[rev-vdW-DF2//r2SCAN+rVV10] W(110) (clean surface), reaction Hf(OtBu)4 → Hf(OtBu)3* + OtBu* (Hf(OtBu)4 = tetrakis(tert-butoxo)hafnium) at a full inhibitor layer of pyridine (bound by pyridine → C5H4N* + ½ H2; 4.7 per nm²), supercell area of 1.48 nm² (remark: not checked against measurements; a structure isn't fully relaxed; from a constrained structure, not a true saddle; the inhibitors move aside, over an unknown barrier): transition-state energy (relative to the separated reactants) = 4.66 eV, activation barrier (from the adsorbed state) = 5.45 eV, shift of the transition-state energy by the inhibitor (inhibited less uninhibited surface, each at its best site) = 6.89 eV
[LDA] ZrO2:Sb (Pca2₁, 6.25% cation-site substitution, 1.56% of O sites vacant for charge balance), zero stress, single Zr30Sb2O63 SQS cell, homogeneous polarization switching with polar and spacer layers interchanged (remark: the same calculation in r2SCAN+rVV10 missed its lab check; real films switch at far lower fields): intrinsic coercive field from the path's steepest slope (forward) = 10.8 MV/cm, intrinsic coercive field from the path's steepest slope (backward) = 7.0 MV/cm
[HSE06 ΔSCF on r2SCAN geometries] a-In–Ga–Zn–O with cation ratio In:Ga:Zn = 1:3:6, O atom (neighbours Ga at 1.83 Å (which has 4 O), Zn at 1.94 Å (4 O), In at 2.18 Å (5 O)), quenched, defect-free, sample ID 3 (remark: not checked against measurements; a learned potential made the glass): core-level O 1s binding-energy shift (relative to its element's mean in the defect-free film) = -0.15 eV
[PBEsol (partly with r2SCAN force constants) + T-matrix and Boltzmann transport] gallium nitride (GaN), H_{i}, q = -1, without phonon-carrier scattering, orientational average (remark: the same calculation in r2SCAN missed its lab check on dopants that give free carriers; the defect's scattering is probably a little low): lattice thermal conductivity at 300 K (1e17 defects/cm³) = 224 W/(m K), lattice thermal conductivity at 300 K (1e18 defects/cm³) = 223 W/(m K), lattice thermal conductivity at 300 K (1e19 defects/cm³) = 211 W/(m K), lattice thermal conductivity at 300 K (1e20 defects/cm³) = 150 W/(m K), lattice thermal conductivity at 300 K (1e21 defects/cm³) = 62.8 W/(m K)
[r²SCAN] low-density amorphous structure of InGaZnO4 at 5.24 grams per cubic centimetre, O atom (bonded to 2 In and 1 Ga; 3.20 Å from the defect) at an O vacancy holding two H (charge 0; as two H on metals; the missing O was bonded to 2 In and 2 Zn; nearest metals Zn at 2.1 Å, In at 2.2 Å, Zn at 2.6 Å, In at 3.2 Å and Ga at 3.4 Å) (remark: not checked against measurements; a learned potential made the glass; includes a lasting rearrangement of the glass; with the core hole its sign may differ): initial-state O 1s binding-energy shift (relative to its element's mean in the defect-free film) = -0.18 eV, initial-state O 1s binding-energy shift (relative to the same atom without the defect) = -0.19 eV
[HSE06 on r2SCAN geometries] amorphous In2O3 (a-In2O3), In atom (with a share of the trapped electrons; neighbours O at 2.13, 2.16 and 2.19 Å; nearest metal In at 3.18 Å; 2.95 Å from the defect) at interstitial H (charge -1; as a hydroxyl; nearest metals In at 2.9 Å, In at 2.9 Å, In at 2.9 Å, In at 3.0 Å and In at 3.0 Å) (remark: such values missed their lab check, which had only other elements; a learned potential made the glass; it may ionize in a larger cell; metals trap two of the electrons, and in HSE06 such forms are almost never as stable as charge +1; includes a lasting rearrangement of the glass): quadrupole coupling C_Q of ¹¹⁵In = 185 MHz, field-gradient asymmetry η = 0.69
[rev-vdW-DF2] CH2CH(a) → C2H2(a) + H(a) on the Ru(10-15) facet: C-H distance in the transition state (breaking bond) = 1.41 Å, magnitude of the transition state's imaginary frequency (rigid slab) = 627 cm-1, net Bader charge on the adsorbate in the transition state = -0.59 e, zero-point correction to the forward barrier = -0.05 eV
[HSE06] C-type yttrium oxide, Vac_{O}, charge -1, spin 1/2, about C1 symmetry, nucleus: Y with 5 O at 2.25 to 2.37 Å, with the most spin (remark: hardly checked against measurements for such a metal; the orbital term is left out, and may be large; the isotropic part lacks core polarization): isotropic ⁸⁹Y hyperfine coupling a = -26.9 MHz, axial ⁸⁹Y hyperfine coupling b (A∥ = a + 2b) = -3.81 MHz
[collision theory for hard spheres 5 Å across] the gas-phase abstraction RuCl2(CO)3 + SiH3 → RuCl(CO)3 + SiH3Cl (remark: not checked against measurements; no saddle was found, and the real rate may be far lower): log10 of an upper bound on the rate constant in cm³ molecule⁻¹ s⁻¹ (100 °C, high-pressure limit) = -9.4, log10 of an upper bound on the rate constant in cm³ molecule⁻¹ s⁻¹ (200 °C, high-pressure limit) = -9.3, log10 of an upper bound on the rate constant in cm³ molecule⁻¹ s⁻¹ (300 °C, high-pressure limit) = -9.3, log10 of an upper bound on the rate constant in cm³ molecule⁻¹ s⁻¹ (400 °C, high-pressure limit) = -9.2
[r2SCAN on HSE06 geometries] alpha-quartz SiO2 [P3221], interstitial B, charge +2, spin 1/2, about C1 symmetry, nucleus: B with 3 O at 1.48 to 1.54 Å and 1 Si at 2.33 Å, part of the defect and with the most spin (remark: this charge is never the stable one; in a test radical the isotropic part was over 25% off the all-electron value): isotropic ¹¹B hyperfine coupling a = 698 MHz, axial ¹¹B hyperfine coupling b (A∥ = a + 2b) = 42.0 MHz
[r2SCAN-D4/SMD//B3LYP-D4] the aqueous reaction HF + Ga(OH)2(NHGa(OH)2(H2O))(H2O) → Ga(OH)2(NH2)(H2O) + GaF(OH)2(H2O), undissociated molecules at 1 mol/L in pure water, no explicit solvent (remark: checked against only a few measurements; the continuum hydrates HF too weakly): Gibbs energy of reaction at 25 °C = -50.9 kJ/mol
[PBEsol + Boltzmann transport] Ta3Be2 [P4/mbm, No. 127] (remark: the same calculation in r2SCAN missed its lab check; the phonons aren't converged; the mean free path is too short for Boltzmann transport to be reliable): phonon-limited resistivity at 373 K (along a) = 52.1 μΩ cm, phonon-limited resistivity at 373 K (along c) = 29.6 μΩ cm, phonon-limited resistivity at 373 K (averaged over directions) = 41.5 μΩ cm
[r2SCAN-D4/SMD//B3LYP-D4] aqueous reaction of the HF2⁻ ion with Ge(OH)3-NHGe(OH)3 (a model cluster for the oxidised surface of germanium nitride) that breaks the Ge–N bond, microsolvated by 3 extra waters, 1 mol/L etchant, associative route (remark: this method missed its lab check; the change with temperature is unreliable): log10 of the Eyring rate per bond in s⁻¹ (80 °C, 1 mol/L of etchant) = 8.7
[a collision-limit estimate on CCSD(T)//PBE0-D3(BJ)] gas-phase reaction Si(CF3)4 → Si(CF3)3 + CF3 (remark: not checked against measurements): log10 of an upper bound on the high-pressure rate constant in s⁻¹ (200 °C) = -17.7, log10 of an upper bound on the high-pressure rate constant in s⁻¹ (300 °C) = -11.0, log10 of an upper bound on the high-pressure rate constant in s⁻¹ (400 °C) = -6.4
[r2SCAN-D4//PBE0-D3(BJ)] the gas-phase reaction Si(OMe)3(acac) → Si(OMe)2(acac) + OMe, acac: acetylacetonato (remark: not checked against measurements): bond dissociation enthalpy at 298 K = 270.2 kJ/mol
[HSE06 on r2SCAN geometries] boron nitride (BN) [F-43m, No. 216], antiphase domain boundary on (110), translated parallel to the fault from the ideal position, 2×10²⁰ valence-band holes per cm³ (remark: not checked against measurements; the cell has little or no gap): fault energy = 5997 mJ/m²
[ωB97X-D3(BJ)] gaseous RhMe(CO)2⁻, doublet, anion of: dicarbonyl(methyl)rhodium: shortest Rh-C distance (center to ligand) = 1.833 Å, longest Rh-C distance (center to ligand) = 2.158 Å, smallest C-Rh-C angle = 98 degrees, largest C-Rh-C angle = 162 degrees
[r2SCAN+rVV10] a-HfO2 slab with 6.7 surface OH per nm², full inhibitor layer of methoxytrimethylsilane (bound by SiMe3(OMe) + H* → SiC3H9* + CH4O), grafting density 2.5 molecules/nm², 1.19 nm² simulation cell (remark: this method missed its lab check on layers' densities and losses; one patch of a glass that a learned potential made): mean reaction energy per molecule = -0.36 eV, reaction energy of putting back the most weakly held molecule = -0.21 eV
[PBE0-D3(BJ)/SMD//B3LYP-D4 with no outer waters and a literature proton hydration energy] aqueous half-reaction [MoOF(OH)3]⁻ + H2O + e⁻ ⇌ [MoF(OH)5]²⁻ (remark: the same calculation in ωB97M-V/SMD missed its lab check; the method's mean absolute error on like measurements is 0.38 V): standard reduction potential vs SHE = -1.65 V
[ωB97M-V//PBE0-D3(BJ)] gas-phase reaction LaCl3(OH2) → LaCl3 + H2O (remark: not checked against measurements): bond dissociation enthalpy at 298 K = 95.9 kJ/mol, Gibbs energy of reaction at 298 K and 1 bar = 58 kJ/mol, Gibbs energy of reaction at 500 K and 1 bar = 31 kJ/mol, Gibbs energy of reaction at 700 K and 1 bar = 5 kJ/mol
[HSE06] a Si vacancy near the interface of SiO2 on 4H-SiC(11-20), 3.8 Å into the 4H-SiC from interface 2, at a site bonded to 4 C (remark: one site in one model; the defect moves or rebonds away from this site; this method missed its lab check): vertical level above valence band of 4H-SiC (charge +2 to +1) = 1.63 eV, relaxation energy after the vertical transition (charge +2 to +1) = 0.37 eV, vertical level above valence band of 4H-SiC (charge +1 to +2) = 0.88 eV, relaxation energy after the vertical transition (charge +1 to +2) = 0.39 eV, mass-weighted displacement ΔQ between the charge states (+2/+1) = 0.9 amu^½ Å
[harmonic transition-state theory on RPBE//rev-vdW-DF2] BH2Cl(a) → BHCl(a) + H(a) on the Mo(321) facet (remark: further bonds break past the saddle): log10 of the forward rate constant in s⁻¹ (200 °C) = 10.6, log10 of the forward rate constant in s⁻¹ (300 °C) = 11.1, log10 of the forward rate constant in s⁻¹ (400 °C) = 11.5, log10 of the backward rate constant in s⁻¹ (300 °C, per site at unit coverages) = 8.3, log10 of the reaction probability per collision from the gas (300 °C) = 0.0
[binary-encounter-Bethe (BEB) theory on Hartree-Fock orbitals with an ωB97M-V threshold] gaseous Mo(C4H6)(CO)2, name: (butadiene)dicarbonylmolybdenum (remark: not checked against measurements; Hartree-Fock's electronic state may differ from DFT's): total electron-impact ionization cross section at 50 eV = 19.2 Å², total electron-impact ionization cross section at 70 eV = 20.5 Å², total electron-impact ionization cross section at 100 eV = 20.1 Å², total electron-impact ionization cross section at 200 eV = 16.3 Å², total electron-impact ionization cross section at 500 eV = 9.73 Å², total electron-impact ionization cross section at 1000 eV = 5.94 Å²
[r²SCAN] silicon carbide (SiC) [P63mc, No. 186], Sn substituting for Si at the C-core basal-plane 30° Shockley partial, 4H polytype, Burgers vector 1/3⟨1-100⟩, line along ⟨11-20⟩, glide plane (0001), core structure: glide set, with its core atoms paired along the line, one defect per 12.3 Å of line: distance from Sn to its nearest atom (in the bulk, charge 0) = 2.09 Å, Löwdin charge of Sn (in the bulk, charge 0) = 1.09 e, relaxation volume (in the bulk, charge 0) = 9.6 Å³